Simulation summary

Ni2Sc2Si (Immm, No. 71), biaxially strained by -2.25% in the (001) plane | SevenNet-l3i5 (machine-learned potential) | softest optical mode frequency at q = 0 (negative if unstable) 125.7 1/cm
aluminum antimonide (P63/mmc, No. 194), biaxially strained by +1% in the (0001) plane | hybrid DFT (HSE06) | softest optical mode frequency at q = 0 (negative if unstable) 107.3 1/cm
NiCu3Mg2 (P-3m1), on the lattice of NiCu3Al2 | DFT (PBEsol) | softest optical mode frequency at q = 0 (negative if unstable) 60.92 1/cm
Sc2SeI4 (I4/mmm) | PET-OMAD-S (machine-learned potential) | softest optical mode frequency at q = 0 (negative if unstable) -89.28 1/cm
LuHBr2 (P63/mmc, No. 194) | r2SCAN+D3(BJ) | softest optical mode frequency at q = 0 (negative if unstable) 15.39 1/cm
AlBNP (P3m1, No. 156), uniaxial strain ε = -2% along [1-100] | DFT (PBEsol) | softest optical mode frequency at q = 0 (negative if unstable) 176.6 1/cm | average κL at 300 K 206.9 W/m·K | basal-plane (⊥ c) lattice thermal conductivity at T = 300 K 247.2 W/m·K | κL,c(300 K) 126.5 W/m·K | Tr(κL)/3 at 300 K with zero isotopic mass variance 211.7 W/m·K
ordered Cd0.25Zn0.75O (R3m, No. 160) | DFT (r2SCAN) | softest optical mode frequency at q = 0 (negative if unstable) 40.15 1/cm
CsClF2 (R-3m, No. 166) | PET-MAD-S 1.6 (machine-learned potential) | softest optical mode frequency at q = 0 (negative if unstable) 45.00 1/cm
PdPt7 (Fm-3m, No. 225) | EAM (force field) | softest optical mode frequency at q = 0 (negative if unstable) 69.78 1/cm
Cu2Al2SSe3 (C2) | rVV10+U | softest optical mode frequency at q = 0 (negative if unstable) 62.90 1/cm
Zr2Cu4Se3S3 (Cm, No. 8) | DFT (r2SCAN) | softest optical mode frequency at q = 0 (negative if unstable) 15.39 1/cm
ordered Sn0.2Ge0.8 (Imma, No. 74) | GFN1-xTB (tight binding) | softest optical mode frequency at q = 0 (negative if unstable) 33.82 1/cm
Be2Mg3Se5 (R3m) | DFT (PBEsol) | softest optical mode frequency at q = 0 (negative if unstable) 27.55 1/cm | average high-frequency dielectric constant 5.344 | polarization-averaged long-wavelength refractive index 2.312 | linear birefringence (e-ray index minus o-ray index) -0.017
RhPdYGe2 (I-4m2, No. 119) | PET-OMat-S (machine-learned potential) | softest optical mode frequency at q = 0 (negative if unstable) 106.8 1/cm
fluorine (P63/m, No. 176), at 1 gigapascals | rVV10 | softest optical mode frequency at q = 0 (negative if unstable) -72.46 1/cm
Hf3Te5Se (R3, No. 146) | optB88-vdW | softest optical mode frequency at q = 0 (negative if unstable) 55.93 1/cm
R-niobium pentoxide, uniaxial strain ε = -1% along [010] | DFT (r2SCAN) | softest optical mode frequency at q = 0 (negative if unstable) 123.8 1/cm | average high-frequency dielectric constant 4.702 | polarization-averaged long-wavelength refractive index 2.168 [experimental value: unstrained Nb2O5 (B, C2/c): refractive index = 2.64 (at 632.8 nm)]
ScIn5N6 (P31m, No. 157) | PET-OMat-S (machine-learned potential) | softest optical mode frequency at q = 0 (negative if unstable) 94.65 1/cm | average κL at 300 K 47.04 W/m·K | basal-plane (⊥ c) lattice thermal conductivity at T = 300 K 44.41 W/m·K | κL,c(300 K) 52.30 W/m·K | Tr(κL)/3 at 300 K with zero isotopic mass variance 47.31 W/m·K
Cd2Ga2S5 (P-3m1) | rVV10 | softest optical mode frequency at q = 0 (negative if unstable) 36.53 1/cm
CoNiGeSi (Pmc21) | DFT (PBEsol) | softest optical mode frequency at q = 0 (negative if unstable) 128.8 1/cm
CdO (P63/m) | DFT (PBEsol) | softest optical mode frequency at q = 0 (negative if unstable) 40.06 1/cm | average κL at 300 K 4.432 W/m·K | basal-plane (⊥ c) lattice thermal conductivity at T = 300 K 3.174 W/m·K | κL,c(300 K) 6.947 W/m·K | Tr(κL)/3 at 300 K with zero isotopic mass variance 4.500 W/m·K
PbIn2Br6 (R3, No. 146) | DFT (r2SCAN) | softest optical mode frequency at q = 0 (negative if unstable) 35.27 1/cm | average high-frequency dielectric constant 4.239 | polarization-averaged long-wavelength refractive index 2.059
PtRhIrTi (Pmmm, No. 47), uniaxial strain ε = -1.5% along [100] | DFT (r2SCAN) | softest optical mode frequency at q = 0 (negative if unstable) 120.4 1/cm
BiLiSr (P-6m2, No. 187) | PET-OMat-S (machine-learned potential) | softest optical mode frequency at q = 0 (negative if unstable) 68.96 1/cm
Al2Zr2Sc4ON (I4/mmm, No. 139) | DFT (PBEsol) | softest optical mode frequency at q = 0 (negative if unstable) 91.27 1/cm
magnesium oxide (P42/mnm, No. 136) | BEEF-vdW | softest optical mode frequency at q = 0 (negative if unstable) 123.0 1/cm
carbon subsulfide (Cmce, No. 64), at 0.5 gigapascals | DFT-LDA (remark: doubtful: it relaxed to a cell whose proportions differ from the given one's by over 8%) | softest optical mode frequency at q = 0 (negative if unstable) 42.91 1/cm
γ′-tetracobalt nitride, biaxially strained by -1.5% in the (111) plane | DFT (r2SCAN) | softest optical mode frequency at q = 0 (negative if unstable) 132.1 1/cm
tin(IV) fluoride (I-43m, No. 217), at 6 gigapascals | r2SCAN+D3(BJ) | softest optical mode frequency at q = 0 (negative if unstable) -163.8 1/cm
Al3Ag2Ta (P4mm, No. 99) | MACE-MPA-0 (machine-learned potential) | softest optical mode frequency at q = 0 (negative if unstable) 47.45 1/cm
Ta2N (P63/mmc) | PET-MAD-S 1.6 (machine-learned potential) | softest optical mode frequency at q = 0 (negative if unstable) 27.95 1/cm
NbCuO3 (C2/m, No. 12), biaxially strained by +1.6% in the (001) plane | DFT (PBEsol) | softest optical mode frequency at q = 0 (negative if unstable) 35.54 1/cm